First-principles data

compound	symmetry	theory	remark	energy of mixing from WCo2Ga and WMn2Ga in the P4/mmm structure [meV/atom]
W2MnCo3Ga2	I4mm	MACE-MPA-0 (machine-learned potential)	doubtful: the cell and its end members may not have kept one structure	21.14